r²SCAN gives Hf2FePtBi2 [I-42d] an electrons per atom (filled shells, Hf 5d) of 3.0, a band centre from the valence band top (filled shells, Hf 5d) of -2.28 eV, an electrons per atom (filled shells, Fe 3d) of 7.2, a band centre from the valence band top (filled shells, Fe 3d) of -0.95 eV, an electrons per atom (filled shells, Pt 5d) of 8.9 and a band centre from the valence band top (filled shells, Pt 5d) of -4.23 eV. r²SCAN+rVV10 gives Ba2(CN2)ICl [Cm] an electrons per atom (filled shells, Ba 5p) of 6.0, a band centre from the valence band top (filled shells, Ba 5p) of -11.35 eV, an electrons per atom (filled shells, C 2p) of 2.0, a band centre from the valence band top (filled shells, C 2p) of -4.08 eV, an electrons per atom (filled shells, N 2p) of 4.2 and a band centre from the valence band top (filled shells, N 2p) of -2.33 eV. r²SCAN+rVV10 gives C8H2ClIN2S2Se2 [Pc] an electrons per atom (filled shells, C 2p) of 2.3, a band centre from the valence band top (filled shells, C 2p) of -6.10 eV, an electrons per atom (filled shells, H 1s) of 0.6, a band centre from the valence band top (filled shells, H 1s) of -7.32 eV, an electrons per atom (filled shells, N 2p) of 3.2 and a band centre from the valence band top (filled shells, N 2p) of -5.00 eV. r²SCAN gives IrGeAs [P2_1/c] an electrons per atom (filled shells, As 4s) of 1.6, a band centre from the Fermi level (filled shells, As 4s) of -11.37 eV, an electrons per atom (filled shells, As 4p) of 3.4 and a band centre from the Fermi level (filled shells, As 4p) of -3.94 eV. r²SCAN gives Ba2YbRuO6 [Fm-3m] an electrons per atom (filled shells, Ba 5p) of 5.9, a band centre from the valence band top (filled shells, Ba 5p) of -11.27 eV, an electrons per atom (filled shells, Yb 5d) of 1.4, a band centre from the valence band top (filled shells, Yb 5d) of -3.42 eV, an electrons per atom (filled shells, Yb 4f) of 13 and a band centre from the valence band top (filled shells, Yb 4f) of -1.65 eV. r²SCAN predicts that BiNbO4 [P-1] has an electrons per atom (filled shells, Bi 6s) of 1.8, a band centre from the valence band top (filled shells, Bi 6s) of -7.93 eV, an electrons per atom (filled shells, Bi 6p) of 1.2, a band centre from the valence band top (filled shells, Bi 6p) of -3.66 eV, an electrons per atom (filled shells, Nb 4d) of 2.5 and a band centre from the valence band top (filled shells, Nb 4d) of -3.96 eV. r²SCAN predicts that elemental rubidium [I4_1/amd] has an electrons per atom (filled shells, Rb 4p) of 6.0 and a band centre from the Fermi level (filled shells, Rb 4p) of -13.78 eV. r²SCAN predicts that Ge5SeS4 [C2/m] has an electrons per atom (filled shells, Ge 4s) of 1.9, a band centre from the Fermi level (filled shells, Ge 4s) of -7.70 eV, an electrons per atom (filled shells, Ge 4p) of 1.8, an electrons per atom (filled shells, Se 4p) of 4.4, a band centre from the Fermi level (filled shells, Se 4p) of -4.20 eV and an electrons per atom (filled shells, S 3p) of 4.5. r²SCAN predicts that Sc5Ni2Te [I4/mcm] has an electrons per atom (filled shells, Sc 3d) of 1.9, a band centre from the Fermi level (filled shells, Sc 3d) of -1.67 eV, an electrons per atom (filled shells, Ni 3d) of 8.8, a band centre from the Fermi level (filled shells, Ni 3d) of -2.28 eV, an electrons per atom (filled shells, Te 5s) of 1.7 and a band centre from the Fermi level (filled shells, Te 5s) of -12.89 eV. r²SCAN gives Sr2MgAg2 [C2/m] an electrons per atom (filled shells, Ag 4d) of 9.9 and a band centre from the Fermi level (filled shells, Ag 4d) of -5.10 eV. r²SCAN gives LaPd6P4 [P-6m2] an electrons per atom (filled shells, La 5d) of 2.3, a band centre from the Fermi level (filled shells, La 5d) of -3.50 eV, an electrons per atom (filled shells, La 4f) of 0.2, a band centre from the Fermi level (filled shells, La 4f) of -2.67 eV, an electrons per atom (filled shells, Pd 4d) of 9.2 and a band centre from the Fermi level (filled shells, Pd 4d) of -3.75 eV. r²SCAN gives MgPt2 [Pnma] an electrons per atom (filled shells, Pt 5d) of 9.2 and a band centre from the Fermi level (filled shells, Pt 5d) of -3.22 eV.